DFT results

W (Im-3m), (110) surface, 4.5 Å film by RPBE -> density of states N(E) averaged over approximately E_F ± 0.2 eV 0.969 states/eV per atom